Simulation summary

With HSE, we obtain for AsAu3Ba2Sn4 (P-4m2) a bulk modulus of 60 GPa.